Calculated properties

## CuHg2AlSe4 (space group I-4, #82)
HSE06+D3 results
formation energy: -0.52 eV/atom

## LiMgPd2 (space group Fm-3m)
r2SCAN results
formation energy: -0.59 eV/atom

## Pb8MnGe7F48 (space group P-1)
PBE0 results
formation energy: -2.56 eV/atom

## NaNd3GeS7 (space group P63, #173)
HSE06 results
formation energy: -1.73 eV/atom

## LaZnB5O10 (space group P21/c)
r2SCAN results
formation energy: -2.73 eV/atom

## Cd2In2S5 (space group R3m, #160)
r2SCAN+rVV10 results
formation energy: -0.71 eV/atom

## B2 cesium chloride, nonmagnetic calculation
r2SCAN results
formation energy: -2.24 eV/atom
observed: CsCl (Pm-3m): formation enthalpy -104 kcal/mol

## In31IrTe16Se32 (space group Cm, #8)
r2SCAN+rVV10 results
formation energy: -0.54 eV/atom

## K2HgO2 (space group I4/mmm, #139)
r2SCAN results
formation energy: -1.20 eV/atom

## Hf15CuGe16 (space group Cm, #8)
PBEsol results
formation energy: -0.64 eV/atom

## LaNi4Pt (space group F-43m, #216)
r2SCAN results
formation energy: -0.22 eV/atom

## BiCu8Mg4Ge4Te15 (space group Cm, #8)
HSEsol results
formation energy: -0.33 eV/atom

## DyAl3C3 (space group P63/mmc, #194)
r2SCAN results
formation energy: -0.44 eV/atom

## YTa7O19 (yttrium heptatantalate) (space group P-6c2, #188)
HSE06 results
formation energy: -3.04 eV/atom

## Ca8La (space group I4/mmm, #139)
r2SCAN results
formation energy: 0.03 eV/atom

## ZnSnN2 (zinc tin nitride) (space group P3m1, #156)
HSE06+D3 results
formation energy: 0.04 eV/atom

## NaPH2 (space group C2/c)
r2SCAN+rVV10 results
formation energy: -0.27 eV/atom

## BaSrZrSnO6 (space group F-43m)
r2SCAN results
formation energy: -3.03 eV/atom

## Sc5SbTe4 (space group R-3m, #166)
r2SCAN+rVV10 results
formation energy: -1.32 eV/atom

## SrIn2O4 (strontium indate) (space group Pnma, #62)
r2SCAN+rVV10 results
formation energy: -2.31 eV/atom

## Mn2NiPtSb2 (space group R3m, #160)
r2SCAN results
formation energy: -0.48 eV/atom

## LiNiPt2O6 (space group C2/m)
r2SCAN results
formation energy: -0.97 eV/atom

## Dy3TeSe2 (space group Immm)
r2SCAN+rVV10 results
formation energy: -1.86 eV/atom

## Ba12La8Ti8TaNb7O60 (space group P3m1, #156)
r2SCAN results
formation energy: -3.39 eV/atom